At the r2SCAN on HSE06 geometries level, a substitutional manganese impurity at the gallium site complexed with a substitutional scandium impurity at the gallium site in GaN (charge -1, spin 5/2, about Cs symmetry, nucleus: Ga with 4 N at 1.91 to 1.97 Å, 3.17 Å from the atom with the most spin) (remark: the isotropic part lacks core polarization; in a test radical the isotropic part was over 25% off the all-electron value) shows a Fermi contact term for ⁶⁹Ga of 9.70 MHz and an anisotropic part (A∥ − a_iso)/2 of the ⁶⁹Ga hyperfine interaction of 0.60 MHz.